Simulation summary

BiBa$_2$SbO$_6$ (R$\bar{3}$), Sn$_{Bi}$ by HSE06 => E(−/+) - E$_{VBM}$ 2.14 eV, E$_{CBM}$ - E(−/+) 0.73 eV
cubic Y2O3 (Ia-3), Zr on Y's site next to a vacancy of O by HSE06 => acceptor ionization energy (−/0) 5.29 eV, E$_{CBM}$ - E(−/0) 0.37 eV, E(2−/−) - E$_{VBM}$ 5.58 eV, E$_{CBM}$ - E(2−/−) 0.08 eV